We ran DFT (r2SCAN) on Si self-diffusion along the Σ19 (331)[1-10] symmetric tilt grain boundary in diamond-cubic Si (net charge 0 e) (remark: not checked against measurements) and found that its Si self-interstitial atom formation energy is 2.86 eV.